Relaxed structures from a DFT study of these cases:
- a 2-atom Zn cluster on bare β-Si3N4(0001)
- a single Zn adatom on bare β-Si3N4(0001)
- a 3-atom Zn cluster on bare β-Si3N4(0001)
- a 4-atom Zn cluster on bare β-Si3N4(0001)
- a 5-atom Zn cluster on bare β-Si3N4(0001)
- a 6-atom Zn cluster on bare β-Si3N4(0001)

They can include metastable forms and reference structures, such as a clean host or a free molecule. Learned potentials proposed many of the starting structures, and made any amorphous part.

A slab (H18N60Si45Zn5), relaxed in r2SCAN+rVV10 with the first 60 atoms held:
128
Lattice="13.1581 0 0 -6.5791 11.3953 0 0 0 25.8" pbc="T T F"
H 10.907 0.976 2
H 6.859 1.36 2
H 1.971 1.461 2
H 4.328 4.775 2
H 0.28 5.159 2
H 8.55 5.26 2
H -2.251 8.573 2
H 6.859 8.957 2
H 1.971 9.058 2
H 4.547 1.866 2.36
H -0.658 2.726 2.36
H 9.269 3.005 2.36
H -2.032 5.664 2.36
H 5.922 6.525 2.36
H 2.69 6.803 2.36
H 4.547 9.463 2.36
H -0.657 10.323 2.36
H -3.889 10.601 2.36
N 8.772 0 3.197
Si 10.487 0.212 3.197
Si 7.731 1.379 3.197
Si 1.52 2.207 3.197
N -0.204 2.392 3.197
N 4.609 2.426 3.197
N 8.752 2.779 3.197
N 2.193 3.798 3.197
Si 3.908 4.011 3.197
Si 1.152 5.177 3.197
Si 8.099 6.006 3.197
N -1.97 6.225 3.197
N 6.376 6.19 3.197
N 2.173 6.577 3.197
N -4.386 7.597 3.197
Si -2.672 7.809 3.197
Si 7.731 8.975 3.197
Si 1.52 9.804 3.197
N -0.204 9.989 3.197
N 4.609 10.023 3.197
N -4.406 10.375 3.197
N 4.386 0 4.649
N 10.985 1.02 4.649
N 1.97 1.372 4.649
N 6.782 1.406 4.649
Si 5.059 1.591 4.649
Si -1.152 2.42 4.649
Si 9.251 3.586 4.649
N -2.193 3.798 4.649
N 4.406 4.818 4.649
N 0.203 5.205 4.649
N 8.549 5.171 4.649
Si -1.52 5.39 4.649
Si 5.427 6.218 4.649
Si 2.672 7.384 4.649
N 4.386 7.597 4.649
N -2.173 8.617 4.649
N 1.97 8.969 4.649
N 6.782 9.003 4.649
Si 5.059 9.188 4.649
Si -1.152 10.017 4.649
Si -3.908 11.183 4.649
N 8.77 0.005 6.129
Si 10.501 0.189 6.099
Si 7.744 1.395 6.069
Si 1.508 2.21 6.098
N -0.223 2.378 6.089
N 4.658 2.419 6.111
N 8.732 2.822 6.117
N 2.193 3.794 6.115
Si 3.912 3.987 6.072
Si 1.162 5.204 6.114
Si 8.052 6.017 6.065
N -1.969 6.222 6.096
N 6.34 6.161 6.116
N 2.156 6.614 6.104
N 8.758 7.601 6.14
Si -2.676 7.8 6.068
Si 7.728 9.011 6.109
Si 1.503 9.794 6.078
N -0.223 9.952 6.109
N 4.632 10.011 6.106
N -4.393 10.396 6.109
Si -1.175 2.433 7.539
N 4.329 4.812 7.538
N 0.209 5.154 7.542
N 2.052 9.029 7.537
N 4.437 0.009 7.578
N 10.933 1.032 7.555
N 2.005 1.401 7.553
N 6.842 1.392 7.561
Si 5.088 1.61 7.642
Si 9.219 3.644 7.588
N 10.932 3.818 7.622
N 8.555 5.242 7.555
Si -1.479 5.4 7.566
Si 5.378 6.186 7.633
N 4.361 7.563 7.577
N -2.24 8.621 7.553
N 6.789 8.98 7.57
Si 5.035 9.126 7.575
Si -1.138 10.002 7.636
Si -3.847 11.211 7.575
Si 2.632 7.346 7.664
Si 7.971 1.426 8.802
Si 3.81 3.78 8.783
Si 7.873 6.201 8.788
Si -2.78 7.585 8.771
Si 1.388 9.953 8.782
N -0.207 2.45 8.912
Si 10.58 0.149 9.025
Si 1.45 2.234 8.991
N 4.646 2.422 9.036
N -2.015 6.174 9.011
N 2.108 6.598 9.034
Si 7.75 9.1 9.029
N -0.199 10.001 9.03
N 4.546 9.966 8.974
N -4.319 10.372 8.977
N 8.789 2.828 9.061
Si 1.123 5.274 9.104
N 6.298 6.196 9.051
N 2.184 3.791 9.24
N 8.799 0.013 9.278
N 8.739 7.613 9.276
Zn 1.428 0.159 10.288
Zn 10.307 3.225 10.342
Zn -0.89 4.828 10.347
Zn 5.936 10.089 10.29
Zn 12.182 1.422 10.384

A slab (H18N60Si45Zn5), relaxed in r2SCAN+rVV10 with the first 60 atoms held:
128
Lattice="13.1581 0 0 -6.5791 11.3953 0 0 0 25.8" pbc="T T F"
H 10.907 0.976 2
H 6.859 1.36 2
H 1.971 1.461 2
H 4.328 4.775 2
H 0.28 5.159 2
H 8.55 5.26 2
H -2.251 8.573 2
H 6.859 8.957 2
H 1.971 9.058 2
H 4.547 1.866 2.36
H -0.658 2.726 2.36
H 9.269 3.005 2.36
H -2.032 5.664 2.36
H 5.922 6.525 2.36
H 2.69 6.803 2.36
H 4.547 9.463 2.36
H -0.657 10.323 2.36
H -3.889 10.601 2.36
N 8.772 0 3.197
Si 10.487 0.212 3.197
Si 7.731 1.379 3.197
Si 1.52 2.207 3.197
N -0.204 2.392 3.197
N 4.609 2.426 3.197
N 8.752 2.779 3.197
N 2.193 3.798 3.197
Si 3.908 4.011 3.197
Si 1.152 5.177 3.197
Si 8.099 6.006 3.197
N -1.97 6.225 3.197
N 6.376 6.19 3.197
N 2.173 6.577 3.197
N -4.386 7.597 3.197
Si -2.672 7.809 3.197
Si 7.731 8.975 3.197
Si 1.52 9.804 3.197
N -0.204 9.989 3.197
N 4.609 10.023 3.197
N -4.406 10.375 3.197
N 4.386 0 4.649
N 10.985 1.02 4.649
N 1.97 1.372 4.649
N 6.782 1.406 4.649
Si 5.059 1.591 4.649
Si -1.152 2.42 4.649
Si 9.251 3.586 4.649
N -2.193 3.798 4.649
N 4.406 4.818 4.649
N 0.203 5.205 4.649
N 8.549 5.171 4.649
Si -1.52 5.39 4.649
Si 5.427 6.218 4.649
Si 2.672 7.384 4.649
N 4.386 7.597 4.649
N -2.173 8.617 4.649
N 1.97 8.969 4.649
N 6.782 9.003 4.649
Si 5.059 9.188 4.649
Si -1.152 10.017 4.649
Si -3.908 11.183 4.649
N 8.783 0.005 6.127
Si 10.507 0.193 6.104
Si 7.755 1.401 6.072
Si 1.493 2.188 6.106
N -0.225 2.39 6.105
N 4.661 2.417 6.117
N 8.741 2.825 6.113
N 2.198 3.784 6.135
Si 3.926 3.974 6.072
Si 1.162 5.172 6.059
Si 8.068 6.008 6.075
N 6.341 6.149 6.118
N -1.923 6.231 6.107
N 2.158 6.585 6.099
N 8.766 7.596 6.128
Si -2.661 7.799 6.075
Si 7.736 8.999 6.105
Si 1.497 9.808 6.098
N -0.223 9.955 6.102
N 4.63 10.003 6.104
N -4.407 10.4 6.102
N 6.839 1.344 7.544
N 0.231 5.127 7.535
N -2.257 8.651 7.538
N 2.008 9.007 7.545
N 4.428 0.004 7.558
N 10.973 1.017 7.564
N 1.99 1.389 7.566
Si 5.12 1.572 7.631
Si -1.195 2.461 7.574
Si 9.227 3.62 7.638
N 10.941 3.836 7.576
N 4.315 4.806 7.56
N 8.576 5.246 7.557
Si -1.515 5.411 7.632
Si 5.408 6.174 7.637
Si 2.659 7.411 7.556
N 4.37 7.553 7.589
N 6.794 8.967 7.565
Si 5.056 9.137 7.571
Si -1.125 10.006 7.635
Si -3.844 11.19 7.568
Si 7.993 1.43 8.789
Si 3.883 3.728 8.796
Si 1.385 5.143 8.75
Si 7.901 6.181 8.802
Si -2.756 7.602 8.773
Si 10.547 0.129 9.015
Si 1.419 2.153 9.028
N -0.219 2.513 8.969
N 8.768 2.817 9.037
N -1.936 6.242 9.03
N 2.165 6.559 9.012
Si 7.74 9.083 9.037
Si 1.423 9.842 8.996
N 4.546 9.949 8.966
N -0.201 10.009 9.017
N -4.303 10.337 8.96
N 4.657 2.355 9.053
N 6.314 6.176 9.054
N 8.806 0.01 9.281
N 2.218 3.753 9.287
N 8.746 7.607 9.274
Zn 1.458 0.075 10.27
Zn 12.31 1.217 10.277
Zn 2.218 7.986 10.317
Zn 5.893 9.929 10.447
Zn 3.89 9.233 11.662

A slab (H18N60Si45Zn5), relaxed in PBEsol with the first 60 atoms held:
128
Lattice="13.1581 0 0 -6.5791 11.3953 0 0 0 25.8" pbc="T T F"
H 10.907 0.976 2
H 6.859 1.36 2
H 1.971 1.461 2
H 4.328 4.775 2
H 0.28 5.159 2
H 8.55 5.26 2
H -2.251 8.573 2
H 6.859 8.957 2
H 1.971 9.058 2
H 4.547 1.866 2.36
H -0.658 2.726 2.36
H 9.269 3.005 2.36
H -2.032 5.664 2.36
H 5.922 6.525 2.36
H 2.69 6.803 2.36
H 4.547 9.463 2.36
H -0.657 10.323 2.36
H -3.889 10.601 2.36
N 8.772 0 3.197
Si 10.487 0.212 3.197
Si 7.731 1.379 3.197
Si 1.52 2.207 3.197
N -0.204 2.392 3.197
N 4.609 2.426 3.197
N 8.752 2.779 3.197
N 2.193 3.798 3.197
Si 3.908 4.011 3.197
Si 1.152 5.177 3.197
Si 8.099 6.006 3.197
N -1.97 6.225 3.197
N 6.376 6.19 3.197
N 2.173 6.577 3.197
N -4.386 7.597 3.197
Si -2.672 7.809 3.197
Si 7.731 8.975 3.197
Si 1.52 9.804 3.197
N -0.204 9.989 3.197
N 4.609 10.023 3.197
N -4.406 10.375 3.197
N 4.386 0 4.649
N 10.985 1.02 4.649
N 1.97 1.372 4.649
N 6.782 1.406 4.649
Si 5.059 1.591 4.649
Si -1.152 2.42 4.649
Si 9.251 3.586 4.649
N -2.193 3.798 4.649
N 4.406 4.818 4.649
N 0.203 5.205 4.649
N 8.549 5.171 4.649
Si -1.52 5.39 4.649
Si 5.427 6.218 4.649
Si 2.672 7.384 4.649
N 4.386 7.597 4.649
N -2.173 8.617 4.649
N 1.97 8.969 4.649
N 6.782 9.003 4.649
Si 5.059 9.188 4.649
Si -1.152 10.017 4.649
Si -3.908 11.183 4.649
N 8.769 0.006 6.145
Si 10.502 0.196 6.108
Si 7.739 1.393 6.078
Si 1.513 2.206 6.106
N -0.221 2.377 6.096
N 4.658 2.42 6.116
N 8.731 2.821 6.123
N 2.193 3.793 6.126
Si 3.912 3.991 6.079
Si 1.157 5.201 6.12
Si 8.056 6.015 6.073
N -1.97 6.224 6.102
N 6.341 6.162 6.122
N 2.154 6.613 6.11
Si -2.676 7.806 6.077
Si 7.721 9.008 6.119
Si 1.508 9.792 6.086
N -0.22 9.952 6.115
N 4.632 10.014 6.112
N -4.394 10.394 6.116
N 8.758 7.602 6.156
N 4.33 4.819 7.546
N 2.062 9.023 7.544
N 4.439 0.009 7.59
N 10.931 1.041 7.568
N 2.014 1.399 7.564
N 6.833 1.394 7.572
Si -1.168 2.44 7.553
Si 9.216 3.634 7.602
N 10.93 3.819 7.635
N 0.205 5.149 7.553
N 8.558 5.239 7.565
Si -1.488 5.405 7.579
Si 5.388 6.191 7.644
N 4.358 7.561 7.59
N -2.237 8.63 7.563
N 6.782 8.976 7.582
Si 5.026 9.131 7.588
Si -1.125 10.007 7.648
Si -3.847 11.201 7.588
Si 5.077 1.617 7.653
Si 2.629 7.333 7.677
Si 7.968 1.417 8.816
Si 3.804 3.785 8.794
Si 7.874 6.205 8.8
Si -2.788 7.588 8.781
Si 1.398 9.953 8.795
N -0.2 2.455 8.936
Si 10.582 0.163 9.046
Si 1.466 2.228 9.011
N -2.02 6.171 9.036
Si 7.737 9.095 9.05
N 4.537 9.966 8.999
N -4.317 10.367 9.003
N 4.632 2.416 9.064
N 8.785 2.828 9.087
Si 1.11 5.27 9.12
N 6.292 6.203 9.08
N 2.102 6.599 9.062
N -0.195 10.014 9.055
N 8.804 0.012 9.315
N 2.178 3.798 9.274
N 8.734 7.617 9.314
Zn 1.422 0.159 10.302
Zn 5.934 10.102 10.306
Zn 12.193 1.418 10.401
Zn 10.316 3.202 10.352
Zn -0.902 4.81 10.354

A slab (H18N60Si45Zn5), relaxed in rev-vdW-DF2 with the first 60 atoms held:
128
Lattice="13.1581 0 0 -6.5791 11.3953 0 0 0 25.8" pbc="T T F"
H 10.907 0.976 2
H 6.859 1.36 2
H 1.971 1.461 2
H 4.328 4.775 2
H 0.28 5.159 2
H 8.55 5.26 2
H -2.251 8.573 2
H 6.859 8.957 2
H 1.971 9.058 2
H 4.547 1.866 2.36
H -0.658 2.726 2.36
H 9.269 3.005 2.36
H -2.032 5.664 2.36
H 5.922 6.525 2.36
H 2.69 6.803 2.36
H 4.547 9.463 2.36
H -0.657 10.323 2.36
H -3.889 10.601 2.36
N 8.772 0 3.197
Si 10.487 0.212 3.197
Si 7.731 1.379 3.197
Si 1.52 2.207 3.197
N -0.204 2.392 3.197
N 4.609 2.426 3.197
N 8.752 2.779 3.197
N 2.193 3.798 3.197
Si 3.908 4.011 3.197
Si 1.152 5.177 3.197
Si 8.099 6.006 3.197
N -1.97 6.225 3.197
N 6.376 6.19 3.197
N 2.173 6.577 3.197
N -4.386 7.597 3.197
Si -2.672 7.809 3.197
Si 7.731 8.975 3.197
Si 1.52 9.804 3.197
N -0.204 9.989 3.197
N 4.609 10.023 3.197
N -4.406 10.375 3.197
N 4.386 0 4.649
N 10.985 1.02 4.649
N 1.97 1.372 4.649
N 6.782 1.406 4.649
Si 5.059 1.591 4.649
Si -1.152 2.42 4.649
Si 9.251 3.586 4.649
N -2.193 3.798 4.649
N 4.406 4.818 4.649
N 0.203 5.205 4.649
N 8.549 5.171 4.649
Si -1.52 5.39 4.649
Si 5.427 6.218 4.649
Si 2.672 7.384 4.649
N 4.386 7.597 4.649
N -2.173 8.617 4.649
N 1.97 8.969 4.649
N 6.782 9.003 4.649
Si 5.059 9.188 4.649
Si -1.152 10.017 4.649
Si -3.908 11.183 4.649
N 8.771 0.005 6.142
Si 10.504 0.196 6.114
Si 7.74 1.394 6.083
Si 1.509 2.204 6.112
N -0.225 2.376 6.106
N 4.658 2.418 6.123
N 8.732 2.822 6.129
N 2.192 3.793 6.129
Si 3.913 3.99 6.085
Si 1.157 5.203 6.127
Si 8.057 6.013 6.08
N -1.965 6.221 6.108
N 6.34 6.16 6.127
N 2.155 6.616 6.117
Si -2.674 7.803 6.081
Si 7.722 9.01 6.122
Si 1.506 9.793 6.091
N -0.224 9.953 6.122
N 4.636 10.013 6.118
N -4.395 10.399 6.122
N 8.759 7.601 6.153
N 4.433 0.01 7.599
N 10.93 1.033 7.584
N 2.004 1.402 7.579
N 6.837 1.39 7.582
Si -1.169 2.433 7.573
Si 9.219 3.633 7.615
N 10.934 3.818 7.64
N 4.33 4.814 7.559
N 0.213 5.153 7.572
N 8.556 5.237 7.576
Si -1.483 5.403 7.591
N 4.362 7.564 7.594
N -2.241 8.627 7.57
N 2.053 9.027 7.556
N 6.789 8.977 7.593
Si 5.034 9.134 7.599
Si -3.855 11.203 7.602
Si 5.084 1.614 7.663
Si 5.387 6.188 7.652
Si 2.631 7.345 7.684
Si -1.134 10.003 7.657
Si 3.82 3.792 8.827
Si 7.879 6.183 8.834
Si -2.774 7.6 8.813
Si 1.389 9.933 8.83
Si 7.952 1.424 8.85
Si 1.458 2.232 9.03
N -0.211 2.446 8.971
N -2.017 6.174 9.046
N 4.548 9.961 9.018
N -4.319 10.367 9.022
Si 10.576 0.152 9.064
N 4.642 2.413 9.08
N 8.785 2.83 9.104
Si 1.123 5.284 9.139
N 6.292 6.202 9.094
N 2.113 6.615 9.081
Si 7.742 9.089 9.065
N -0.209 10.002 9.073
N 8.793 0.006 9.328
N 2.185 3.801 9.288
N 8.739 7.608 9.325
Zn 1.467 0.178 10.375
Zn -0.872 4.858 10.437
Zn 5.939 10.037 10.376
Zn 12.158 1.406 10.454
Zn 10.276 3.267 10.472

A slab (H18N60Si45Zn5), relaxed in PBEsol with the first 60 atoms held:
128
Lattice="13.1581 0 0 -6.5791 11.3953 0 0 0 25.8" pbc="T T F"
H 10.907 0.976 2
H 6.859 1.36 2
H 1.971 1.461 2
H 4.328 4.775 2
H 0.28 5.159 2
H 8.55 5.26 2
H -2.251 8.573 2
H 6.859 8.957 2
H 1.971 9.058 2
H 4.547 1.866 2.36
H -0.658 2.726 2.36
H 9.269 3.005 2.36
H -2.032 5.664 2.36
H 5.922 6.525 2.36
H 2.69 6.803 2.36
H 4.547 9.463 2.36
H -0.657 10.323 2.36
H -3.889 10.601 2.36
N 8.772 0 3.197
Si 10.487 0.212 3.197
Si 7.731 1.379 3.197
Si 1.52 2.207 3.197
N -0.204 2.392 3.197
N 4.609 2.426 3.197
N 8.752 2.779 3.197
N 2.193 3.798 3.197
Si 3.908 4.011 3.197
Si 1.152 5.177 3.197
Si 8.099 6.006 3.197
N -1.97 6.225 3.197
N 6.376 6.19 3.197
N 2.173 6.577 3.197
N -4.386 7.597 3.197
Si -2.672 7.809 3.197
Si 7.731 8.975 3.197
Si 1.52 9.804 3.197
N -0.204 9.989 3.197
N 4.609 10.023 3.197
N -4.406 10.375 3.197
N 4.386 0 4.649
N 10.985 1.02 4.649
N 1.97 1.372 4.649
N 6.782 1.406 4.649
Si 5.059 1.591 4.649
Si -1.152 2.42 4.649
Si 9.251 3.586 4.649
N -2.193 3.798 4.649
N 4.406 4.818 4.649
N 0.203 5.205 4.649
N 8.549 5.171 4.649
Si -1.52 5.39 4.649
Si 5.427 6.218 4.649
Si 2.672 7.384 4.649
N 4.386 7.597 4.649
N -2.173 8.617 4.649
N 1.97 8.969 4.649
N 6.782 9.003 4.649
Si 5.059 9.188 4.649
Si -1.152 10.017 4.649
Si -3.908 11.183 4.649
N 8.784 0.006 6.137
Si 10.508 0.199 6.112
Si 7.752 1.4 6.079
Si 1.498 2.183 6.116
N -0.223 2.39 6.112
N 4.661 2.418 6.124
N 8.741 2.824 6.119
Si 3.926 3.979 6.08
Si 1.156 5.169 6.068
Si 8.072 6.004 6.083
N 6.342 6.147 6.124
N -1.923 6.233 6.113
N 2.155 6.583 6.104
N 8.766 7.595 6.143
Si -2.661 7.804 6.083
Si 7.73 8.996 6.114
Si 1.502 9.807 6.104
N -0.22 9.954 6.106
N 4.628 10.005 6.11
N -4.41 10.399 6.108
N 2.198 3.784 6.153
N 0.222 5.125 7.546
N -2.258 8.662 7.547
N 4.431 0.003 7.569
N 10.975 1.022 7.577
N 6.834 1.342 7.553
N 1.998 1.385 7.578
Si 5.112 1.577 7.641
Si -1.187 2.466 7.587
Si 9.226 3.609 7.65
N 10.94 3.837 7.586
N 4.314 4.811 7.571
N 8.579 5.24 7.568
Si -1.526 5.419 7.644
Si 5.417 6.176 7.648
Si 2.657 7.401 7.567
N 4.369 7.549 7.597
N 2.017 9.005 7.553
N 6.786 8.963 7.576
Si 5.046 9.138 7.581
Si -1.112 10.01 7.647
Si -3.842 11.18 7.58
Si 7.994 1.42 8.8
Si 3.881 3.725 8.808
Si 1.387 5.133 8.761
Si 7.904 6.184 8.814
Si -2.766 7.609 8.783
Si 10.547 0.138 9.034
Si 1.43 2.146 9.048
N -0.215 2.521 8.994
N 2.166 6.557 9.035
Si 1.437 9.833 9.012
N 4.537 9.943 8.99
N -0.194 10.014 9.042
N -4.3 10.33 8.985
N 4.655 2.345 9.082
N 8.779 2.81 9.063
N -1.95 6.239 9.054
N 6.31 6.181 9.082
Si 7.724 9.079 9.057
N 8.809 0.005 9.317
N 2.221 3.748 9.325
N 8.739 7.611 9.311
Zn 1.45 0.071 10.281
Zn 12.319 1.21 10.286
Zn 2.26 7.993 10.329
Zn 5.893 9.953 10.457
Zn 3.903 9.263 11.692

A slab (H18N60Si45Zn5), relaxed in rev-vdW-DF2 with the first 60 atoms held:
128
Lattice="13.1581 0 0 -6.5791 11.3953 0 0 0 25.8" pbc="T T F"
H 10.907 0.976 2
H 6.859 1.36 2
H 1.971 1.461 2
H 4.328 4.775 2
H 0.28 5.159 2
H 8.55 5.26 2
H -2.251 8.573 2
H 6.859 8.957 2
H 1.971 9.058 2
H 4.547 1.866 2.36
H -0.658 2.726 2.36
H 9.269 3.005 2.36
H -2.032 5.664 2.36
H 5.922 6.525 2.36
H 2.69 6.803 2.36
H 4.547 9.463 2.36
H -0.657 10.323 2.36
H -3.889 10.601 2.36
N 8.772 0 3.197
Si 10.487 0.212 3.197
Si 7.731 1.379 3.197
Si 1.52 2.207 3.197
N -0.204 2.392 3.197
N 4.609 2.426 3.197
N 8.752 2.779 3.197
N 2.193 3.798 3.197
Si 3.908 4.011 3.197
Si 1.152 5.177 3.197
Si 8.099 6.006 3.197
N -1.97 6.225 3.197
N 6.376 6.19 3.197
N 2.173 6.577 3.197
N -4.386 7.597 3.197
Si -2.672 7.809 3.197
Si 7.731 8.975 3.197
Si 1.52 9.804 3.197
N -0.204 9.989 3.197
N 4.609 10.023 3.197
N -4.406 10.375 3.197
N 4.386 0 4.649
N 10.985 1.02 4.649
N 1.97 1.372 4.649
N 6.782 1.406 4.649
Si 5.059 1.591 4.649
Si -1.152 2.42 4.649
Si 9.251 3.586 4.649
N -2.193 3.798 4.649
N 4.406 4.818 4.649
N 0.203 5.205 4.649
N 8.549 5.171 4.649
Si -1.52 5.39 4.649
Si 5.427 6.218 4.649
Si 2.672 7.384 4.649
N 4.386 7.597 4.649
N -2.173 8.617 4.649
N 1.97 8.969 4.649
N 6.782 9.003 4.649
Si 5.059 9.188 4.649
Si -1.152 10.017 4.649
Si -3.908 11.183 4.649
N 8.783 0.005 6.139
Si 10.508 0.199 6.118
Si 7.751 1.401 6.085
Si 1.496 2.184 6.12
N -0.226 2.386 6.119
N 4.661 2.417 6.128
N 8.742 2.825 6.125
N 2.198 3.785 6.149
Si 3.928 3.979 6.085
Si 1.16 5.173 6.073
Si 8.071 6.004 6.088
N 6.341 6.149 6.13
N -1.921 6.229 6.121
N 2.158 6.589 6.112
N 8.766 7.595 6.141
Si -2.66 7.801 6.088
Si 7.73 8.998 6.118
Si 1.499 9.805 6.112
N -0.225 9.954 6.114
N 4.633 10.005 6.118
N -4.411 10.402 6.114
N 4.423 0.004 7.576
N 10.97 1.016 7.592
N 6.833 1.345 7.564
N 1.992 1.392 7.59
Si -1.185 2.457 7.602
N 10.944 3.832 7.597
N 4.319 4.809 7.58
N 0.231 5.126 7.556
N 8.579 5.242 7.577
Si 2.654 7.409 7.583
N 4.37 7.556 7.607
N -2.259 8.651 7.559
N 2.004 9.01 7.572
N 6.795 8.964 7.589
Si 5.054 9.145 7.598
Si -3.853 11.184 7.593
Si 5.112 1.577 7.65
Si 9.227 3.613 7.66
Si -1.515 5.414 7.654
Si 5.415 6.177 7.658
Si -1.123 10.007 7.656
Si 7.974 1.431 8.832
Si 3.893 3.743 8.841
Si 1.375 5.151 8.796
Si 7.909 6.165 8.846
Si -2.741 7.608 8.817
N -0.217 2.509 9.015
Si 1.416 9.828 9.04
N 4.55 9.947 9.016
N -4.308 10.338 9.005
Si 10.535 0.132 9.051
Si 1.432 2.155 9.065
N 4.651 2.346 9.095
N 8.774 2.818 9.08
N -1.93 6.23 9.074
N 6.31 6.185 9.097
N 2.176 6.564 9.053
Si 7.737 9.071 9.073
N -0.218 10.013 9.063
N 8.793 0.007 9.324
N 2.221 3.759 9.333
N 8.754 7.6 9.321
Zn 1.508 0.107 10.36
Zn 12.272 1.237 10.364
Zn 2.241 8.004 10.409
Zn 5.911 9.903 10.501
Zn 4.001 9.099 11.911

A slab (H18N60Si45Zn6), relaxed in r2SCAN+rVV10 with the first 60 atoms held:
129
Lattice="13.1581 0 0 -6.5791 11.3953 0 0 0 25.8" pbc="T T F"
H 10.907 0.976 2
H 6.859 1.36 2
H 1.971 1.461 2
H 4.328 4.775 2
H 0.28 5.159 2
H 8.55 5.26 2
H -2.251 8.573 2
H 6.859 8.957 2
H 1.971 9.058 2
H 4.547 1.866 2.36
H -0.658 2.726 2.36
H 9.269 3.005 2.36
H -2.032 5.664 2.36
H 5.922 6.525 2.36
H 2.69 6.803 2.36
H 4.547 9.463 2.36
H -0.657 10.323 2.36
H -3.889 10.601 2.36
N 8.772 0 3.197
Si 10.487 0.212 3.197
Si 7.731 1.379 3.197
Si 1.52 2.207 3.197
N -0.204 2.392 3.197
N 4.609 2.426 3.197
N 8.752 2.779 3.197
N 2.193 3.798 3.197
Si 3.908 4.011 3.197
Si 1.152 5.177 3.197
Si 8.099 6.006 3.197
N -1.97 6.225 3.197
N 6.376 6.19 3.197
N 2.173 6.577 3.197
N -4.386 7.597 3.197
Si -2.672 7.809 3.197
Si 7.731 8.975 3.197
Si 1.52 9.804 3.197
N -0.204 9.989 3.197
N 4.609 10.023 3.197
N -4.406 10.375 3.197
N 4.386 0 4.649
N 10.985 1.02 4.649
N 1.97 1.372 4.649
N 6.782 1.406 4.649
Si 5.059 1.591 4.649
Si -1.152 2.42 4.649
Si 9.251 3.586 4.649
N -2.193 3.798 4.649
N 4.406 4.818 4.649
N 0.203 5.205 4.649
N 8.549 5.171 4.649
Si -1.52 5.39 4.649
Si 5.427 6.218 4.649
Si 2.672 7.384 4.649
N 4.386 7.597 4.649
N -2.173 8.617 4.649
N 1.97 8.969 4.649
N 6.782 9.003 4.649
Si 5.059 9.188 4.649
Si -1.152 10.017 4.649
Si -3.908 11.183 4.649
N 8.757 0.009 6.118
Si 10.488 0.195 6.086
Si 7.73 1.412 6.114
Si 1.507 2.199 6.102
N -0.216 2.39 6.1
N 4.623 2.423 6.094
N 8.749 2.814 6.115
N 2.194 3.801 6.124
Si 3.908 3.995 6.057
Si 1.163 5.195 6.072
Si 8.068 6.004 6.072
N -1.938 6.204 6.12
N 6.346 6.163 6.111
N 2.154 6.614 6.111
N 8.774 7.586 6.122
Si -2.664 7.781 6.074
Si 7.732 8.988 6.11
Si 1.493 9.818 6.061
N -0.238 9.963 6.125
N 4.625 10.014 6.112
N -4.401 10.389 6.101
N 10.947 1.035 7.524
N 2.009 1.409 7.54
N 4.33 4.851 7.513
N 0.217 5.11 7.535
N 8.584 5.21 7.54
N 6.801 8.919 7.547
N 1.993 9.025 7.527
N 4.39 0.007 7.647
N 6.792 1.434 7.558
Si 5.076 1.6 7.575
Si -1.13 2.408 7.587
Si 9.216 3.589 7.619
Si -1.505 5.38 7.647
Si 5.412 6.228 7.629
Si 2.653 7.409 7.632
N 4.369 7.607 7.613
N -2.247 8.618 7.557
Si 5.087 9.179 7.606
Si -1.181 9.995 7.631
Si -3.923 11.181 7.595
N 10.952 3.777 7.684
Si 3.791 3.873 8.758
Si 1.348 5.274 8.782
Si 7.904 6.138 8.794
Si -2.754 7.543 8.778
Si 1.387 9.998 8.755
Si 10.475 0.15 8.94
N -0.172 2.355 9.003
N 4.515 2.437 8.975
N 6.319 6.125 9.037
N 2.137 6.646 9.036
N 4.646 10.058 9.024
N -4.431 10.35 8.979
Si 7.611 1.459 9.141
Si 1.516 2.159 9.059
N 8.691 2.814 9.057
N -1.913 6.199 9.053
Si 7.694 8.999 9.092
N -0.224 10.015 9.06
N 8.775 0.007 9.173
N 2.168 3.851 9.264
N 8.767 7.543 9.251
Zn 10.284 2.389 10.012
Zn 1.548 0.143 10.443
Zn 5.911 0.263 10.357
Zn 12.389 1.081 10.428
Zn 3.749 1.196 10.448
Zn 6.072 9.966 10.393
